DFT results

crystal & symmetry & method & remark & net spin moment [μ_B/atom] \\
\hline
Ti$_3$MoC$_4$ & I4/mmm & r2SCAN & - & 0.0 \\
Mg$_4$(NO$_3$)(OH)$_5$F$_2$ & P1 & r2SCAN+rVV10 & - & 0.0 \\
corrosive sublimate & Pnnm & r2SCAN & - & 0.0 \\
HfZnGa$_2$ & P4/mmm & PBEsol & - & 0.0 \\
CaPt$_2$AuB & I4mm & r2SCAN & - & 0.0 \\
TaNb$_2$N$_4$ & P4/mmm & r2SCAN & - & 0.0 \\
tungsten(IV) sulfide & P31m & r2SCAN+rVV10 & - & 0.0 \\
Ge7Si & P63mc & r2SCANh & - & 0.0 \\
MnPtAs & F-43m & r2SCAN & - & 1.4 \\
ScNbC2 & P63/mmc & r2SCAN & - & 0.0 \\
MoRe3B4 & P3m1 & r2SCAN & - & 0.0 \\
Dy$_6$UO$_{12}$ & P2$_1$/c & r2SCAN & 4f moments left out & 0.0 \\
LiNb3 & Pm-3n & r2SCAN & - & 0.0 \\
Cu$_2$Ga$_4$Te$_7$ & C2 & r2SCAN+rVV10 & - & 0.0 \\
gamma-selenious anhydride & - & r2SCAN+rVV10 & - & 0.0 \\
HfTaZnGa$_4$Ge & Pmm2 & r2SCAN & - & 0.0 \\